formula & symmetry & theory & ρ [g cm⁻³] & energy above the lowest-energy combination of other phases [meV per atom] & cohesive energy per atom [eV/atom] & density of states at the Fermi energy [per eV per atom] \\
\hline
ScRu$_{2}$Ga & #123 & r²SCAN & 8.92 & -2 & 5.38 & 0.78 \\